{"compound": "cubic Cu3Ni", "space_group": "Pm-3m", "system": "with the lattice vectors of NiPt3", "method": "GGA-PBEsol", "remark": "without LO-TO splitting", "top zone-centre optical mode [cm⁻¹]": 135}